Simulation summary

Compound  Space group  Method  Result
cubic Co₇Ir  Fm-3m  DFT (r2SCAN)  modulus of rigidity (G) 106 GPa; elastic modulus (E) 272 GPa
Ba3Pt2Zn  Pnma  DFT (r2SCAN)  calculated electronic band gap 0.00 eV